Computed values

Compound, Symmetry, Case, Method, Remark, Result
Y2PtTe, R3m, -, GGA-PBEsol, -, density of states within about 0.2 eV of the Fermi energy 0.347 states/eV per atom; ⟨vF⟩ 3.207 10⁵ m/s; G_Hill 33.40 GPa; modulus of elasticity (Hill average) 87.03 GPa; elastic stiffness coefficient c11 105.4 GPa; elastic stiffness coefficient c12 48.84 GPa
TiCu4, Pnma, "(001) surface, 19.2 Å film", vdW-DF-cx, -, density of states within about 0.2 eV of the Fermi energy 0.508 states/eV per atom
TaPd2, I4/mmm, "(001) face, film 8.4 angstroms in thickness", optPBE-vdW, -, density of states within about 0.2 eV of the Fermi energy 0.998 states/eV per atom
Ti3Se4, C2/m, "(010) surface, 6.9 Å film", r²SCAN, -, density of states within about 0.2 eV of the Fermi energy 0.812 states/eV per atom
MnPd2Ga, I4/mmm, "(100) face, film 5.9 angstroms in thickness", HSE06, -, density of states within about 0.2 eV of the Fermi energy 0.386 states/eV per atom; electron spin polarization in an energy window around EF -10.82 %; largest local spin magnetic moment μ_spin 4.614 μB
BaNbRhAs2, I-4m2, "(100) face, film 12.2 angstroms in thickness", MS1, -, density of states within about 0.2 eV of the Fermi energy 0.553 states/eV per atom
NbAu4, I4/m, "(110) face, film 9.0 angstroms in thickness", vdW-DF-C09, -, density of states within about 0.2 eV of the Fermi energy 0.648 states/eV per atom
EuZn2Sn2, P4/nmm, "(100) face, film 9.1 angstroms in thickness", r²SCAN, -, density of states within about 0.2 eV of the Fermi energy 0.458 states/eV per atom; electron spin polarization in an energy window around EF 47.44 %; largest local spin magnetic moment μ_spin 6.968 μB
PtTe, P4_2/mmc, "(101) face, film 13.6 angstroms in thickness", optB88-vdW, doubtful, density of states within about 0.2 eV of the Fermi energy 0.090 states/eV per atom
Y5Sn3, I4/mcm, "(101) face, film 10.8 angstroms in thickness", GGA-PBEsol, -, density of states within about 0.2 eV of the Fermi energy 1.117 states/eV per atom
Ta6Ru5Rh, -, "thin (100)-oriented layer, approximately 12 Å in thickness, {110}-oriented in the parent tetragonal frame, manganese in place of the outermost ruthenium", r²SCAN, -, density of states within about 0.2 eV of the Fermi energy 0.889 states/eV per atom; electron spin polarization in an energy window around EF -17.82 %; largest local spin magnetic moment μ_spin 3.718 μB
RuPtNi2Al4, P4mm, "(110) face, film 10.6 angstroms in thickness", SCAN+rVV10, -, density of states within about 0.2 eV of the Fermi energy 0.396 states/eV per atom